With DFT-r2SCAN, we obtain for a Se dopant on a N site (Se_{N}) in Ti₄N₂AsSb (space group P6̄m2, #187) (substitution level 1/8) a DOS near EF (about ±0.4 eV) of 0.500 states/eV per atom.
Calculations on a W dopant on a Sc site (W_{Sc}) (8-fold site) in Sc₄Pt₃Ag (space group R3̄m, #166) (substitution level 1/16) with DFT-r2SCAN yield a substitutional energy of 3.47 eV.